Computed values

Compound & System & Functional & Remark & Result \\
\hline
amorphous In-Zn-O with In:Zn = 2:1 & O atom (neighbours Zn at 1.96 Å (which has 5 O), In at 2.12 Å (6 O), In at 2.17 Å (6 O), In at 2.42 Å (6 O)), defect-free, melt-quenched sample 8, broadened by 1 eV, energy scale aligned to the experimental peak of ZnO & LAK with a full core hole on r²SCAN geometries & not checked against measurements; a learned potential made the glass & oxygen K-edge photoabsorption cross section at peak 1 of 4 0.92 Mb; oxygen K-edge photoabsorption cross section at peak 2 of 4 0.55 Mb; maximum cross-section of the 3rd of 4 peaks in the O K-edge absorption spectrum 0.88 Mb; absolute height of the 4th of 4 oxygen K-edge XAS peaks 0.41 Mb \\
amorphous InGaZnO_x (In/Ga/Zn molar ratio 2/1/3) & O atom (neighbours Zn at 1.94 Å (which has 5 O), Zn at 1.95 Å (4 O), Zn at 1.98 Å (4 O), Ga at 2.24 Å (5 O)), defect-free, melt-quenched sample 5, broadened by 1 eV, energy scale aligned to the experimental peak of ZnO & LAK with a full core hole on r²SCAN geometries & not checked against measurements; a learned potential made the glass & oxygen K-edge photoabsorption cross section at peak 1 of 2 1.26 Mb; oxygen K-edge photoabsorption cross section at peak 2 of 2 0.52 Mb \\